Ge4SeTe3 (P4/mmm) | PET-OMAD-S (machine-learned potential) | elastic stiffness coefficient c44 15.54 GPa | Hill-averaged Poisson ratio 0.276 | longitudinal sound speed in the polycrystalline material 3.968 km s⁻¹ | transverse acoustic velocity vT in polycrystalline form 2.208 km s⁻¹ | θD from elastic constants 251.3 K
TiAgAl2 (P-6m2) | PET-OMAD-S (machine-learned potential) | elastic stiffness coefficient c44 84.98 GPa | Hill-averaged Poisson ratio 0.210 | longitudinal sound speed in the polycrystalline material 5.734 km s⁻¹ | transverse acoustic velocity vT in polycrystalline form 3.472 km s⁻¹ | θD from elastic constants 453.2 K
CaAl2La (#225) | HISS | elastic stiffness coefficient c44 57.47 GPa | Hill-averaged Poisson ratio 0.208 | longitudinal sound speed in the polycrystalline material 5.022 km s⁻¹ | transverse acoustic velocity vT in polycrystalline form 3.048 km s⁻¹ | θD from elastic constants 336.2 K
Zr2AuAl2 (#127) | PET-OMat-S (machine-learned potential) | elastic stiffness coefficient c44 100.4 GPa | Hill-averaged Poisson ratio 0.215 | longitudinal sound speed in the polycrystalline material 5.302 km s⁻¹ | transverse acoustic velocity vT in polycrystalline form 3.193 km s⁻¹ | θD from elastic constants 394.1 K
Hg7Se3Te4 (#160) | Stillinger-Weber (force field) | elastic stiffness coefficient c44 14.31 GPa | Hill-averaged Poisson ratio 0.345 | longitudinal sound speed in the polycrystalline material 2.862 km s⁻¹ | transverse acoustic velocity vT in polycrystalline form 1.392 km s⁻¹ | θD from elastic constants 147.8 K
Zr2VC (#187) | SevenNet-0 (machine-learned potential) | elastic stiffness coefficient c44 16.14 GPa | Hill-averaged Poisson ratio 0.371 | longitudinal sound speed in the polycrystalline material 4.930 km s⁻¹ | transverse acoustic velocity vT in polycrystalline form 2.235 km s⁻¹ | θD from elastic constants 294.7 K
AuPbSb (F-43m) | DFT-LDA | elastic stiffness coefficient c44 8.15 GPa | Hill-averaged Poisson ratio 0.413 | longitudinal sound speed in the polycrystalline material 2.918 km s⁻¹ | transverse acoustic velocity vT in polycrystalline form 1.124 km s⁻¹ | θD from elastic constants 127.2 K
Ta2WNb2 (#107) | PET-OMat-S (machine-learned potential) | elastic stiffness coefficient c44 21.86 GPa | Hill-averaged Poisson ratio 0.426 | longitudinal sound speed in the polycrystalline material 4.157 km s⁻¹ | transverse acoustic velocity vT in polycrystalline form 1.490 km s⁻¹ | θD from elastic constants 193.0 K
InBSb2 (#115) | HSE | elastic stiffness coefficient c44 38.85 GPa | Hill-averaged Poisson ratio 0.268 | empirical-model Hv 5.432 GPa | longitudinal sound speed in the polycrystalline material 4.351 km s⁻¹ | transverse acoustic velocity vT in polycrystalline form 2.448 km s⁻¹ | θD from elastic constants 275.4 K
TiSiC2 (#160) | SevenNet-l3i5 (machine-learned potential) | elastic stiffness coefficient c44 25.94 GPa | Hill-averaged Poisson ratio 0.345
B7P2Bi3Sb2 (#160) | PET-MAD-S 1.6 (machine-learned potential) | elastic stiffness coefficient c44 72.87 GPa | Hill-averaged Poisson ratio 0.184 | longitudinal sound speed in the polycrystalline material 5.486 km s⁻¹ | transverse acoustic velocity vT in polycrystalline form 3.413 km s⁻¹ | θD from elastic constants 434.0 K
half-Heusler HfIrSb | HSE | elastic stiffness coefficient c44 90.11 GPa | Hill-averaged Poisson ratio 0.292 | longitudinal sound speed in the polycrystalline material 4.671 km s⁻¹ | transverse acoustic velocity vT in polycrystalline form 2.531 km s⁻¹ | θD from elastic constants 307.1 K
K2ScH5 (P4/mmm) | SevenNet-0 (machine-learned potential) | elastic stiffness coefficient c44 7.50 GPa | Hill-averaged Poisson ratio 0.253 | longitudinal sound speed in the polycrystalline material 4.268 km s⁻¹ | transverse acoustic velocity vT in polycrystalline form 2.455 km s⁻¹ | θD from elastic constants 303.9 K
NaFeS3 (#148) | GGA-PBEsol | elastic stiffness coefficient c44 6.48 GPa | Hill-averaged Poisson ratio 0.382 | longitudinal sound speed in the polycrystalline material 4.161 km s⁻¹ | transverse acoustic velocity vT in polycrystalline form 1.818 km s⁻¹ | θD from elastic constants 230.8 K
Hf3ZrMo2N6 (#187) | MACE-MPA-0 (machine-learned potential) | elastic stiffness coefficient c44 115.1 GPa | Hill-averaged Poisson ratio 0.308 | longitudinal sound speed in the polycrystalline material 6.037 km s⁻¹ | transverse acoustic velocity vT in polycrystalline form 3.180 km s⁻¹ | θD from elastic constants 472.4 K
CuNiP (#216) | GGA-PBEsol | elastic stiffness coefficient c44 69.88 GPa | isotropically averaged Drude plasma energy 7.349 eV | orientationally averaged ρλ figure of merit 6.227 10⁻¹⁶ Ω m² | Hill-averaged Poisson ratio 0.340 | longitudinal sound speed in the polycrystalline material 6.078 km s⁻¹ | transverse acoustic velocity vT in polycrystalline form 2.991 km s⁻¹